At the LDA (VWN) level, PdAu (space group I4_1/amd, no. 141) (in the PtPd lattice) shows a density of states N(E) averaged over approximately E_F ± 0.2 eV of 0.759 states/eV per atom.
At the OFR2 level, AuCuPt2 (space group I4/mmm, no. 139) shows a density of states N(E) averaged over approximately E_F ± 0.2 eV of 0.854 states/eV per atom and a mean carrier speed at the Fermi energy of 3.837 10⁵ m/s.
At the DFT-PBEsol level, Ir3Mn (space group Pm-3m, no. 221) shows a density of states N(E) averaged over approximately E_F ± 0.2 eV of 0.902 states/eV per atom, a mean carrier speed at the Fermi energy of 4.383 10⁵ m/s, a spin polarisation in the vicinity of the Fermi level of 45.28 % and a maximum atom-resolved spin moment of 2.284 μ_B.
At the DFT-PBEsol level, TiY3O (space group Pm-3m, no. 221) (in the Y3ZrO lattice) shows a density of states N(E) averaged over approximately E_F ± 0.2 eV of 1.420 states/eV per atom, a direction-averaged Drude plasma frequency of 2.906 eV and a directionally averaged resistivity–mean free path product of 14.30 10⁻¹⁶ Ω m².